Task: estimate the DFT (PBEsol) result for Ca4Pd2Au [R-3m].
Answer: enthalpy of formation -0.58 eV/atom

Task: estimate the HSE06 hybrid DFT result for the Nb-W compound Nb11W [Cmmm, No. 65].
Answer: enthalpy of formation 0.00 eV/atom

Q: What does BEEF-vdW give for CuCoSnS4 (copper cobalt tin sulfide) [Imma, No. 74]?
A: The enthalpy of formation is -0.41 eV/atom.

Task: estimate the r2SCAN meta-GGA result for NaCuPS4 [I-4] (remark: doubtful: it includes the strain energy of another functional's geometry).
Answer: enthalpy of formation -0.55 eV/atom